r2SCAN meta-GGA predicts that AlC2U2 in R-3m, rhombohedral has a calculated band gap of 0.00 eV.
r2SCAN meta-GGA gives Li3N4Na in Pm, monoclinic a volume of 9.8 Å³/atom.